| Formula | Symmetry | Method | Result |
|---|---|---|---|
| Ca2Rh3As | R-3m, rhombohedral | PBEsol | elastic constant C33 228.7 GPa; elastic constant C44 35.72 GPa; orientationally averaged unscreened plasma frequency 3.744 eV; bare in-plane plasma frequency ωp,ab 3.382 eV; ωp ∥ c 4.378 eV; ρ × λ (directional average) 15.68 10⁻¹⁶ Ω m² |
| Sc2S3 | R-3c | r2SCAN | elastic constant C33 136.3 GPa; elastic constant C44 46.56 GPa; Poisson's ratio from the Hill-averaged bulk and shear moduli 0.307; isotropic aggregate VP 6.921 km s⁻¹; speed of sound (shear waves, polycrystal) 3.651 km s⁻¹; elastic Debye temperature θD 438.7 K |
| W3SSe5 | P3m1, trigonal | r2SCAN+rVV10 | elastic constant C33 41.96 GPa; elastic constant C44 9.96 GPa; Poisson's ratio from the Hill-averaged bulk and shear moduli 0.238 |
| La2RhCuC | P4/mmm | PBEsol | elastic constant C33 327.0 GPa; elastic constant C44 19.66 GPa; orientationally averaged unscreened plasma frequency 3.919 eV; bare in-plane plasma frequency ωp,ab 3.732 eV; ωp ∥ c 4.269 eV; ρ × λ (directional average) 17.86 10⁻¹⁶ Ω m² |
| BaAl2S4 | I422, tetragonal | PBEsol | elastic constant C33 107.4 GPa; elastic constant C44 21.41 GPa; Poisson's ratio from the Hill-averaged bulk and shear moduli 0.257; isotropic aggregate VP 4.595 km s⁻¹; speed of sound (shear waves, polycrystal) 2.628 km s⁻¹; elastic Debye temperature θD 298.6 K |
| Mg6RhIn2 | P-62m, hexagonal | PBEsol | elastic constant C33 82.09 GPa; elastic constant C44 26.78 GPa; Poisson's ratio from the Hill-averaged bulk and shear moduli 0.254; isotropic aggregate VP 4.625 km s⁻¹; speed of sound (shear waves, polycrystal) 2.655 km s⁻¹; elastic Debye temperature θD 321.0 K |
| Ba3PdO4 | I4/mmm, tetragonal | PBEsol | elastic constant C33 113.8 GPa; elastic constant C44 11.17 GPa; Poisson's ratio from the Hill-averaged bulk and shear moduli 0.337 |
| Mo4Ni3 | P6/mmm, hexagonal | PBEsol | elastic constant C33 548.9 GPa; elastic constant C44 95.70 GPa; Poisson's ratio from the Hill-averaged bulk and shear moduli 0.330; isotropic aggregate VP 6.358 km s⁻¹; speed of sound (shear waves, polycrystal) 3.205 km s⁻¹; elastic Debye temperature θD 454.1 K |
| Sc3RuGa2Al3 | P-62m, hexagonal | PBEsol | elastic constant C33 180.4 GPa; elastic constant C44 87.14 GPa; Poisson's ratio from the Hill-averaged bulk and shear moduli 0.236; isotropic aggregate VP 6.348 km s⁻¹; speed of sound (shear waves, polycrystal) 3.731 km s⁻¹; elastic Debye temperature θD 476.3 K |
| NbPtGe | P63mc | PBEsol | elastic constant C33 199.9 GPa; elastic constant C44 60.81 GPa; orientationally averaged unscreened plasma frequency 3.256 eV; bare in-plane plasma frequency ωp,ab 3.243 eV; ωp ∥ c 3.284 eV; ρ × λ (directional average) 13.88 10⁻¹⁶ Ω m² |
| RbZnScBr6 | P312, trigonal | HSE06 | elastic constant C33 14.57 GPa; elastic constant C44 5.02 GPa; Poisson's ratio from the Hill-averaged bulk and shear moduli 0.318; isotropic aggregate VP 2.539 km s⁻¹; speed of sound (shear waves, polycrystal) 1.312 km s⁻¹; elastic Debye temperature θD 133.3 K |
| Ti2ZnAl3 | R-3m | PBEsol | elastic constant C33 259.7 GPa; elastic constant C44 99.65 GPa; Poisson's ratio from the Hill-averaged bulk and shear moduli 0.173; isotropic aggregate VP 7.616 km s⁻¹; speed of sound (shear waves, polycrystal) 4.787 km s⁻¹; elastic Debye temperature θD 632.3 K |